r2SCAN gives LaIr2Si2 (P4/nmm) a net magnetic moment μ of 0.00 Bohr magnetons per atom.